DFT results

Crystal; Symmetry; System; Method; Remark; Result
hydroxylated (-111) surface of monoclinic HfO2 with 2.3 terminal and 2.3 bridging OH groups per nm²; -; "surface O atom (bonded to 3 Hf, and to V of the adsorbate; 1.4 Å below the adsorbate-free surface's top heavy atom) beside the adsorbed product of the step O-H* + VO(OiPr)3 → O-VO(OiPr)2* + iPrOH, surface concentration Γ = 0.76 nm⁻²"; r2SCAN on r2SCAN+rVV10 geometries; the product may have lower forms; "ground-state QTAIM charge of O -1.33 e; atoms-in-molecules (AIM) charge on O with the core vacancy present and its charge counted -0.82 e"
hexagonal La2O3(0001) hydroxylated to 10.0 OH groups/nm²; -; "surface O atom (bonded to 2 H and La; donating an H bond to O; 0.1 Å above the adsorbate-free surface's top heavy atom) beside intact adsorbed acetylacetone (enol), surface concentration Γ = 0.83 nm⁻²"; r2SCAN on r2SCAN+rVV10 geometries; "one of several forms of this termination; the surface is metastable, as it has a lower form; at best metastable, as a reacted form is lower; a bond of the surface opens"; ground-state QTAIM charge of O -1.33 e
(101) face of alpha-cristobalite SiO2 carrying 4.9 hydroxyls per square nanometre as single silanols; -; "surface O atom (bonded to Si, and to Al of the adsorbate; 0.3 Å below the adsorbate-free surface's top heavy atom) beside the adsorbed product of the step O-AlEt2* + O3 → O-AlEt(CH2CH2-OOOH)* (earlier: AlEt3 monomer binds at O-H and loses Et as C2H6), surface concentration Γ = 0.61 nm⁻²"; r2SCAN on r2SCAN+rVV10 geometries; the product may have lower forms; "ground-state QTAIM charge of O -1.63 e; atoms-in-molecules (AIM) charge on O with the core vacancy present and its charge counted -0.90 e"
hydroxylated monoclinic ZrO2(-111), with 4.5 bridging OH per nm²; -; "surface O atom (bonded to Zr, and to Zr of the adsorbate; 0.6 Å above the adsorbate-free surface's top heavy atom) beside the adsorbed product of the step O-H* + O-Zr(NMe2)3* → (O)2Zr(NMe2)2* + HNMe2 (earlier: Zr(NMe2)4 binds at O-H and loses NMe2 as HNMe2), coverage 0.75 per nm²"; r2SCAN on r2SCAN+rVV10 geometries; the product may have lower forms; "ground-state QTAIM charge of O -1.23 e; atoms-in-molecules (AIM) charge on O with the core vacancy present and its charge counted -0.76 e"
monoclinic Ga2O3; -; indium atom occupying a gallium lattice site neighboring a hydrogen interstitial, charge +1, on the Ga site with 6 O at 1.94 to 2.07 Å, atom: O with 1 H at 1.00 Å, 2 Ga at 1.93 to 2.12 Å and 1 In at 2.26 Å, 1.0 Å from the defect; r²SCAN; -; "O Bader charge q (ground state) -1.33 e; shift in the QTAIM atomic charge of O from its value in the defect-free crystal -0.03 e"
HfZrO4 (hafnium zirconium oxide); No. 7; aluminum atom occupying a hafnium lattice site neighboring a gallium atom occupying a hafnium lattice site, polar orthorhombic, layer-by-layer Hf/Zr ordering on (001), defect charge -2; r²SCAN; -; "Bader charge of one O atom 3.8 Å from the defect center -1.31 e; Bader charge of one Hf atom 4.3 Å from the defect center 2.65 e; Bader charge of one Zr atom 5.3 Å from the defect center 2.66 e"
C-type Y2O3; -; calcium atom occupying an yttrium lattice site neighboring a fluorine atom occupying an oxygen lattice site, defect charge 0, at the Y position coordinated by 6 oxygen atoms at 2.28 Å; r²SCAN; -; "mean Bader charge on 2 O atoms at 2.4 Å from the defect centre -1.46 e; mean Bader charge on 2 O atoms at 2.8 Å from the defect centre -1.46 e; Bader charge of one Y atom 2.8 Å from the defect center 2.21 e; Bader charge of one Y atom 2.9 Å from the defect center 2.19 e; Bader charge of one Y atom 3.2 Å from the defect center 2.20 e; mean Bader charge on 3 O atoms at 3.5 Å from the defect centre -1.47 e"